Crystal & Case & Functional & Remark & Desorption energy of the etch product [eV] \\
\hline
AgCl(100) & reaction Ag(NMe2)* → Ag vacancy + Ag(NMe2)(g) at a top Ag atom (originally bonded to 4 Cl), 1.81 nm² cell & r²SCAN+rVV10 & not checked against measurements; includes a rearrangement of the surface; the whole slab distorted, so it may not be the real surface & 3.18 \\